DFT results

1. orthorhombic Gd3NbO7(010)/α-CdP2(100): r²SCAN+rVV10 work of separation 0.683 J m-2, minimum atom–atom distance between film and substrate 2.15 Å, interface dipole 0.0227 eV
2. monolayer PtSTe stacked on monolayer HfNBr: r²SCAN+rVV10 with HSE06 band edges conduction band discontinuity ΔE_c (positive if higher in PtSTe) 0.333 eV
3. tetragonal MoSi2(101)/trigonal CuScS2(11-20) interface: r²SCAN+rVV10 with HSE06 band edges (remark: this method failed a lab check: a barrier's change between two metals on one substrate) electron barrier height 0.645 eV, hole barrier height 1.20 eV
4. cubic Ir(111)/ilmenite-type CaSnO3(0001) interface: r²SCAN+rVV10 with HSE06 band edges (remark: this method failed a lab check: a barrier's change between two metals on one substrate) electron barrier height 2.90 eV, hole barrier height 1.90 eV
5. Si1 Te1 [R3m]: HSE minimum vertical separation between the two lowest conduction bands near the CBM (HSE06, up to 5 eV) 0.05 eV
6. P-4m2 AlInAs2(112) [zincblende (110)] on P42/mnm MnF2(100): r²SCAN+rVV10 work of separation 0.812 J m-2, minimum atom–atom distance between film and substrate 1.75 Å, interface dipole -0.130 eV
7. HP3-SiS2: r²SCAN shear modulus μ 22 GPa, modulus of elasticity in tension 53 GPa
8. orthorhombic LaAsTe(001)/hexagonal BeO(10-10): r²SCAN+rVV10 with HSE06 band edges valence band discontinuity ΔE_v (positive if higher in LaAsTe) 4.48 eV, conduction band discontinuity ΔE_c (positive if higher in LaAsTe) -4.66 eV
9. monoclinic HfO2(111)/tetragonal XeF2(101): r²SCAN+rVV10 work of separation 0.618 J m-2, minimum atom–atom distance between film and substrate 2.32 Å, interface dipole 0.738 eV
10. Fm-3m AgCl(100) on Pm-3m SrTiO3(100): r²SCAN+rVV10 work of separation 1.09 J m-2, minimum atom–atom distance between film and substrate 2.57 Å, interface dipole 0.294 eV
11. Rh2Ir3 [I4/mmm]: r²SCAN shear modulus μ 206 GPa, modulus of elasticity in tension 514 GPa
12. amorphous Si0.6Ba0.4O1.6/GaN: r²SCAN (remark: a learned potential made the glass) gate dielectric density 3.67 g/cm3, electronic dielectric constant of the gate insulator 2.57
13. fcc Pt(111)/perovskite Ti3AlN(111): r²SCAN+rVV10 work of separation 6.11 J m-2, minimum atom–atom distance between film and substrate 2.38 Å, contact potential difference V_CPD 1.22 eV
14. In0.9375Al0.0625As0.875Sb0.125–In0.8125Al0.1875As0.5Sb0.5 heterointerface, (001) orientation, at the in-plane lattice constant of GaSb: HSE06+SOC conduction band discontinuity ΔE_c (positive if higher in In0.8125Al0.1875As0.5Sb0.5) 0.433 eV, valence band discontinuity ΔE_v (positive if higher in In0.9375Al0.0625As0.875Sb0.125) -0.250 eV, calculated bandgap of In0.9375Al0.0625As0.875Sb0.125 0.250 eV, calculated bandgap of In0.8125Al0.1875As0.5Sb0.5 0.433 eV
15. GaP–Al0.9375Ga0.0625As0.1875P0.8125 heterointerface, (001) orientation, at the in-plane lattice constant of GaP: HSE06+SOC conduction band discontinuity ΔE_c (positive if higher in Al0.9375Ga0.0625As0.1875P0.8125) -0.576 eV, valence band discontinuity ΔE_v (positive if higher in GaP) 0.385 eV, calculated bandgap of GaP 2.22 eV, calculated bandgap of Al0.9375Ga0.0625As0.1875P0.8125 2.03 eV
16. Cmcm HfSi2(010) on P4/mmm TiAlN2(001) [rock salt (100)]: r²SCAN+rVV10 work of separation 2.94 J m-2, minimum atom–atom distance between film and substrate 2.62 Å, contact potential difference V_CPD 3.77 eV
17. fcc Au(111)/orthorhombic NdRhO3(100): r²SCAN+rVV10 minimum atom–atom distance between film and substrate 2.18 Å, interface dipole 0.640 eV
18. I4/mcm Ta5Si3(110) on Cmc21 Cs2S3(110): r²SCAN+rVV10 minimum atom–atom distance between film and substrate 2.40 Å, interface dipole 1.21 eV
19. orthorhombic W2C(010)/tetragonal CuInSe2(101): r²SCAN+rVV10 (remark: this method failed a lab check: work of separation) work of separation 2.41 J m-2
20. bcc Na(100)/tetragonal BaWO4(001): r²SCAN+rVV10 minimum atom–atom distance between film and substrate 2.32 Å, interface dipole 0.418 eV
21. tetragonal Nb3B2(100)/antiperovskite Ti3AlC(100), lattice match 2: r²SCAN+rVV10 work of separation 4.44 J m-2, minimum atom–atom distance between film and substrate 1.56 Å, contact potential difference V_CPD 0.0794 eV
22. fcc Pt(111)/hexagonal Co(10-11), lattice match 4: r²SCAN+rVV10 work of separation 4.96 J m-2, minimum atom–atom distance between film and substrate 2.45 Å, contact potential difference V_CPD 1.03 eV
23. orthorhombic Si2N2O(110)/rhombohedral Ga7Te10(01-12): r²SCAN+rVV10 work of separation 0.909 J m-2, minimum atom–atom distance between film and substrate 1.91 Å, interface dipole 0.597 eV
24. tetragonal ZrSiSe(001)/tetragonal Cu2CdSiTe4(110): r²SCAN+rVV10 (remark: this method failed a lab check: work of separation) work of separation 0.307 J m-2
25. trigonal CaMg2As2(10-11)/trigonal CaCd2P2(10-11): r²SCAN+rVV10 work of separation 1.42 J m-2, minimum atom–atom distance between film and substrate 2.56 Å, interface dipole -0.467 eV
26. P-6m2 LiPd(10-10) on Cmcm NbB(010): r²SCAN+rVV10 work of separation 3.76 J m-2, minimum atom–atom distance between film and substrate 2.38 Å, contact potential difference V_CPD 0.422 eV
27. Pnma NdScO3(001) on Pm-3m RbAu(110): r²SCAN+rVV10 work of separation 0.884 J m-2, minimum atom–atom distance between film and substrate 2.82 Å, interface dipole 1.20 eV
28. orthorhombic Pd7Se4(010)/rhombohedral GeTe(11-20): r²SCAN+rVV10 minimum atom–atom distance between film and substrate 2.43 Å, interface dipole 0.0819 eV
29. hexagonal V2AlC(0001)/cubic ZnS(111)B, lattice match 2: r²SCAN+rVV10 (remark: this method failed a lab check: work of separation) work of separation 3.27 J m-2
30. MoTe2 on PbBi2Te4: HSE06 with r²SCAN's spin-orbit shift (remark: unreliable, as it has next to no gap) calculated bandgap of MoTe2 1.37 eV
31. (20-1)-oriented Al2 S6 Zn3 surface [C2]: r²SCAN E_vac − E_VBM (semilocal DFT) 6.07 eV, semilocal electron affinity χ = E_vac − E_C 2.85 eV
32. monoclinic Y2GeO5(110)/triclinic HfZrO4(110) [baddeleyite (110)]: r²SCAN+rVV10 with HSE06 band edges valence band discontinuity ΔE_v (positive if higher in Y2GeO5) -0.412 eV, conduction band discontinuity ΔE_c (positive if higher in Y2GeO5) 0.0819 eV